DFT results

Bi4As4Se8Te3S (Pm) by MS0 → calculated energy band gap 0.42 eV
Mg3Ir2Ag (P4/mmm) by r2SCAN+rVV10 → ΔEf -0.28 eV/atom
MgIn2CuAl3Ge2 (Amm2) by HSE12s → volume 18.9 Å^3/atom
HfZrO (P3m1), neutral Zr-on-Hf antisite, 27-atom cell, from the pure elements by vdW-DF-cx (remark: doubtful: it includes the strain energy of another functional's geometry) → energy of formation -0.07 eV
SrAuBi (P63/mmc), Se_Bi, 1-in-8 replacement by r2SCAN (remark: doubtful) → ΔE_sub -0.34 eV
barium nickel fluoride (BaNiF4) (Cmc21), (0 1 0) face, slab thickness = 14.4 Å by HSE06 → EA 2.76 eV
TiPdAu6 (C2/m), Cd_Pd, 1-in-4 replacement by r2SCAN → density of states within about 0.4 eV of the Fermi energy 0.523 states/eV per atom
ordered Sn0.6Si0.4 (Imm2) by PET-OMat-S (machine-learned potential) → volume 29.5 Å^3/atom